DFT results

Crystal  Space group  Theory  Result
tetragonal Nb4Ru5Ir4  I4/m, tetragonal  r2SCAN  principal component of the electric field gradient at the iridium site -1.33 ×10²¹ V/m²; electric field gradient asymmetry η at the iridium nucleus 0.48
tetragonal SrAu4In4  P42/nmc, tetragonal  r2SCAN  principal component of the electric field gradient at the gold site -12.7 ×10²¹ V/m²; electric field gradient asymmetry η at the gold nucleus 0.32
monoclinic AgBiMgTe3  P21/m, monoclinic  r²SCAN+rVV10  principal component of the electric field gradient at the silver site 14.4 ×10²¹ V/m²; electric field gradient asymmetry η at the silver nucleus 0.51; principal component of the electric field gradient at the bismuth site -17.1 ×10²¹ V/m²; electric field gradient asymmetry η at the bismuth nucleus 0.14; Bi quadrupolar coupling magnitude 175 MHz; max. NQR freq. (Bi) 29.0 MHz
trigonal La2IrPd3In2  P3m1, trigonal  r2SCAN  principal component of the electric field gradient at the iridium site 13.1 ×10²¹ V/m²; electric field gradient asymmetry η at the iridium nucleus 0.00; Ir quadrupolar coupling magnitude 259 MHz; max. NQR freq. (Ir) 129 MHz
rhombohedral Sr7CaIr2O12  R32, rhombohedral  r2SCAN  principal component of the electric field gradient at the iridium site -28.7 ×10²¹ V/m²; electric field gradient asymmetry η at the iridium nucleus 0.50
rhombohedral Au2GeTe  R-3m, rhombohedral  r2SCAN  principal component of the electric field gradient at the gold site 2.72 ×10²¹ V/m²; electric field gradient asymmetry η at the gold nucleus 0.00; Au quadrupolar coupling magnitude 36.0 MHz; max. NQR freq. (Au) 18.0 MHz
orthorhombic KY2AuTe4  Cmcm, orthorhombic  r²SCAN+rVV10  principal component of the electric field gradient at the gold site 9.12 ×10²¹ V/m²; electric field gradient asymmetry η at the gold nucleus 0.97; Au quadrupolar coupling magnitude 121 MHz; max. NQR freq. (Au) 69.2 MHz
monoclinic Mg2Ir2Zn3  C2/m, monoclinic  r2SCAN  principal component of the electric field gradient at the iridium site -4.66 ×10²¹ V/m²; electric field gradient asymmetry η at the iridium nucleus 0.88
hexagonal Y3Ir2PdAl3  P-62m, hexagonal  r2SCAN  principal component of the electric field gradient at the iridium site 32.3 ×10²¹ V/m²; electric field gradient asymmetry η at the iridium nucleus 0.00; Ir quadrupolar coupling magnitude 637 MHz; max. NQR freq. (Ir) 318 MHz
orthorhombic Ca3Au2Ge3  Cmcm, orthorhombic  r2SCAN  principal component of the electric field gradient at the gold site 29.6 ×10²¹ V/m²; electric field gradient asymmetry η at the gold nucleus 0.26; Au quadrupolar coupling magnitude 392 MHz; max. NQR freq. (Au) 198 MHz
CaAu2Zn3  P6/mmm  r2SCAN  principal component of the electric field gradient at the gold site 17.7 ×10²¹ V/m²; electric field gradient asymmetry η at the gold nucleus 0.24; Au quadrupolar coupling magnitude 234 MHz; max. NQR freq. (Au) 118 MHz
tetragonal Zr2TiPt  P4/mmm, tetragonal  r2SCAN  principal component of the electric field gradient at the platinum site -30.8 ×10²¹ V/m²; electric field gradient asymmetry η at the platinum nucleus 0.00
triclinic IrTe8I5  P-1, triclinic  r²SCAN+rVV10  principal component of the electric field gradient at the iridium site 3.99 ×10²¹ V/m²; electric field gradient asymmetry η at the iridium nucleus 0.67; Ir quadrupolar coupling magnitude 78.7 MHz; max. NQR freq. (Ir) 42.2 MHz
orthorhombic Ba12Pd5In  Immm, orthorhombic  r2SCAN  principal component of the electric field gradient at the indium site -0.83 ×10²¹ V/m²; electric field gradient asymmetry η at the indium nucleus 0.95; In quadrupolar coupling magnitude 15.5 MHz; max. NQR freq. (In) 2.38 MHz
AuGeP  R3m  r2SCAN  principal component of the electric field gradient at the gold site -58.8 ×10²¹ V/m²; electric field gradient asymmetry η at the gold nucleus 0.00; Au quadrupolar coupling magnitude 778 MHz; max. NQR freq. (Au) 389 MHz
rhombohedral Ba6IrPt2  R-3, rhombohedral  r2SCAN  principal component of the electric field gradient at the iridium site -2.83 ×10²¹ V/m²; electric field gradient asymmetry η at the iridium nucleus 0.00
tetragonal Cu2Au2Sn  P4/mbm, tetragonal  r2SCAN  principal component of the electric field gradient at the gold site 10.2 ×10²¹ V/m²; electric field gradient asymmetry η at the gold nucleus 0.81
tetragonal Mg8Pt  I4/mmm, tetragonal  r2SCAN  principal component of the electric field gradient at the platinum site 6.42 ×10²¹ V/m²; electric field gradient asymmetry η at the platinum nucleus 0.00
orthorhombic HfRhAs  Pnma, orthorhombic  r2SCAN  principal component of the electric field gradient at the rhodium site 1.04 ×10²¹ V/m²; electric field gradient asymmetry η at the rhodium nucleus 0.11
triclinic AuI3  P-1, triclinic  r²SCAN+rVV10  principal component of the electric field gradient at the gold site -4.69 ×10²¹ V/m²; electric field gradient asymmetry η at the gold nucleus 0.65; Au quadrupolar coupling magnitude 62.1 MHz; max. NQR freq. (Au) 33.1 MHz
triclinic TlAuI6  P-1, triclinic  r²SCAN+rVV10  principal component of the electric field gradient at the gold site 9.53 ×10²¹ V/m²; electric field gradient asymmetry η at the gold nucleus 0.43; Au quadrupolar coupling magnitude 126 MHz; max. NQR freq. (Au) 65.0 MHz
Sr2HgBiP  P21/m  r²SCAN+rVV10  principal component of the electric field gradient at the mercury site 52.6 ×10²¹ V/m²; electric field gradient asymmetry η at the mercury nucleus 0.58; Hg quadrupolar coupling magnitude 492 MHz; max. NQR freq. (Hg) 259 MHz
monoclinic La2RuAuIn  P21/m, monoclinic  r2SCAN  principal component of the electric field gradient at the gold site 20.7 ×10²¹ V/m²; electric field gradient asymmetry η at the gold nucleus 0.96
rhombohedral SrPt2Zn  R-3m, rhombohedral  r2SCAN  principal component of the electric field gradient at the platinum site -28.6 ×10²¹ V/m²; electric field gradient asymmetry η at the platinum nucleus 0.22
monoclinic CeAuBr6  C2/m, monoclinic  r²SCAN+rVV10  principal component of the electric field gradient at the gold site 2.06 ×10²¹ V/m²; electric field gradient asymmetry η at the gold nucleus 0.44; Au quadrupolar coupling magnitude 27.2 MHz; max. NQR freq. (Au) 14.0 MHz
tetragonal AuGaAl  P42/mmc, tetragonal  r2SCAN  principal component of the electric field gradient at the gold site -3.76 ×10²¹ V/m²; electric field gradient asymmetry η at the gold nucleus 0.77; Au quadrupolar coupling magnitude 49.7 MHz; max. NQR freq. (Au) 27.2 MHz
tetragonal Y2Au2Zn  P4/mbm, tetragonal  r2SCAN  principal component of the electric field gradient at the gold site 19.2 ×10²¹ V/m²; electric field gradient asymmetry η at the gold nucleus 0.06; Au quadrupolar coupling magnitude 254 MHz; max. NQR freq. (Au) 127 MHz
tetragonal Lu3Ru2Hg  P4/mmm, tetragonal  r2SCAN  principal component of the electric field gradient at the mercury site -10.1 ×10²¹ V/m²; electric field gradient asymmetry η at the mercury nucleus 0.00
rhombohedral Sc2Pt2Zn15  R-3m, rhombohedral  r2SCAN  principal component of the electric field gradient at the platinum site 3.62 ×10²¹ V/m²; electric field gradient asymmetry η at the platinum nucleus 0.00
hexagonal Hf6PtIn2  P-62m, hexagonal  r2SCAN  principal component of the electric field gradient at the platinum site 47.4 ×10²¹ V/m²; electric field gradient asymmetry η at the platinum nucleus 0.00
Ni2AuGa2  P4/mbm  r2SCAN  principal component of the electric field gradient at the gold site 4.68 ×10²¹ V/m²; electric field gradient asymmetry η at the gold nucleus 0.00
orthorhombic CePtZn  Pnma, orthorhombic  r2SCAN  principal component of the electric field gradient at the platinum site 33.5 ×10²¹ V/m²; electric field gradient asymmetry η at the platinum nucleus 0.47